DFT results

Crystal & Case & Functional & Remark & net spin within the atom's Voronoi cell [electrons] \\
\hline
4H-carborundum & (F$_\text{i}$ + B$_\text{C}$) complex, 4H polytype, charge -1, spin 1/2, on the quasi-cubic site of C, about Cs symmetry, nucleus: Si with 3 C at 1.87 to 1.90 Å and 1 B at 1.91 Å, 1.91 Å from the atom with the most spin & DD-PBE0 on HSE06 geometries & this charge is never the stable one & 0.045 \\